{"formula": "In3PAs2", "sg": "P3m1", "case": "P3m1 order with 17% unlike pairs", "xc": "PBE", "remark": "doubtful: it includes the strain energy of another functional's geometry", "energy relative to the ordered P63mc structure [meV/atom]": -0.290}
{"formula": "hexagonal WSSe", "sg": "P-6m2, #187", "case": "P-6m2 ordered phase, 30% dissimilar pairs", "xc": "LDA", "remark": "doubtful: it includes the strain energy of another functional's geometry", "energy relative to the ordered P63mc structure [meV/atom]": 7.377}
{"formula": "trigonal Ga₃PAs₂", "sg": "P3m1, #156", "case": "P3m1 ordered phase, 33% dissimilar pairs", "xc": "PET-MAD-S 1.6+D3(BJ) (machine-learned potential)", "energy relative to the ordered P63mc structure [meV/atom]": -0.144}
{"formula": "trigonal gallium aluminum nitride Ga₂AlN₃", "sg": "P3m1, #156", "case": "P3m1 ordered phase, 17% dissimilar pairs", "xc": "PBE", "remark": "doubtful: it includes the strain energy of another functional's geometry", "energy relative to the ordered P63mc structure [meV/atom]": -0.943}
{"formula": "WSiC2", "sg": "P3m1", "case": "P3m1 order with 12% unlike pairs", "xc": "rev-vdW-DF2", "remark": "doubtful: it includes the strain energy of another functional's geometry", "energy relative to the ordered P63mc structure [meV/atom]": -138.2}
{"formula": "trigonal indium niobium carbide InNbC₂", "sg": "P3m1, #156", "case": "P3m1 ordered phase, 12% dissimilar pairs", "xc": "MACE-MPA-0 (machine-learned potential)", "energy relative to the ordered P63mc structure [meV/atom]": 20.64}
{"formula": "trigonal magnesium zinc oxide MgZn₂O₃", "sg": "P3m1, #156", "case": "P3m1 ordered phase, 17% dissimilar pairs", "xc": "HSE06", "remark": "doubtful: it includes the strain energy of another functional's geometry", "energy relative to the ordered P63mc structure [meV/atom]": 2.096}
{"formula": "trigonal TiSiC₂", "sg": "P3m1, #156", "case": "P3m1 ordered phase, 12% dissimilar pairs", "xc": "revPBE", "remark": "doubtful: it includes the strain energy of another functional's geometry", "energy relative to the ordered P63mc structure [meV/atom]": -55.45}